Compound; System; Functional; Result
gas-phase reaction Rh(EtCp)(CO)2 → Rh(EtCp)(CO) + CO; -; PBE0-D3(BJ); "length of the Rh-C bond to the dissociating ligand before dissociation 1.848 Å; total WMBO to the leaving ligand 1.02; compliance-based force constant of the bond that breaks 333 N/m; q_Bader(LG), reactant (LG = leaving group) -0.15 e; electronic bond dissociation energy without fragment relaxation 254 kJ/mol"
gas-phase reaction RhCp(CO)(thf) → RhCp(thf) + CO; thf: tetrahydrofuran; PBE0-D3(BJ); "length of the Rh-C bond to the dissociating ligand before dissociation 1.810 Å; total WMBO to the leaving ligand 1.24; compliance-based force constant of the bond that breaks 366 N/m; q_Bader(LG), reactant (LG = leaving group) -0.27 e; electronic bond dissociation energy without fragment relaxation 257 kJ/mol"
gas-phase reaction Rh(thd)(CO)2 → Rh(thd)(CO) + CO; thd: 2,2,6,6-tetramethyl-3,5-heptanedionato; PBE0-D3(BJ); "length of the Rh-C bond to the dissociating ligand before dissociation 1.838 Å; total WMBO to the leaving ligand 1.04; compliance-based force constant of the bond that breaks 338 N/m; q_Bader(LG), reactant (LG = leaving group) -0.08 e; electronic bond dissociation energy without fragment relaxation 242 kJ/mol"
gas-phase reaction Rh(hfac)(C2H4)2 → Rh(hfac)(C2H4) + C2H4; hfac: hexafluoroacetylacetonato; PBE0-D3(BJ); "length of the Rh-C bond to the dissociating ligand before dissociation 2.105 Å; total WMBO to the leaving ligand 1.09; q_Bader(LG), reactant (LG = leaving group) -0.01 e; electronic bond dissociation energy without fragment relaxation 232 kJ/mol"